Fe2ZnGaAl2 (Amm2) by DFT (PBEsol) => V/N 12.5 Å3/atom
InGa2AlO6 (R-3), at 10 GPa by DFT-LDA => V/N 9.8 Å3/atom